Q: What does r2SCAN ΔSCF on r2SCAN+rVV10 geometries give for a surface W atom (bonded to 10 W, and to 2 C of the adsorbate; level with the adsorbate-free surface's top heavy atom) beside intact adsorbed W(CO)6 on clean W(110) (adsorbate coverage of 0.88 per nm²) (remark: its lab check passed, but had no case like this; partly dissociated, with a bond stretched by over 18%; at best metastable, as a reacted form is lower)?
A: The binding energy of the W 4f7/2 photoemission line (zero at the Fermi level, calibrated using one measured line) is 31.06 eV, the W 4f7/2 core-level shift with respect to the substrate line is -0.33 eV, the initial-state term of ΔE$_{B}$(W 4f7/2) relative to the substrate line is -0.25 eV and the final-state contribution to the W 4f7/2 core-level shift relative to the substrate peak is -0.08 eV.